The (001) facet of Sc5Sb4Se [Immm] (10.1 Å thick film) was studied in DFT-LDA (remark: doubtful: it includes the strain energy of another functional's geometry), where its surface energy σ equals 1.3 J/m^2.